We ran MS0 on a (11$\bar{2}$0) slab of CaCu$_{2}$Si (space group R$\bar{3}$m) (6.1 Å thick) and found that its work function is 4.01 eV.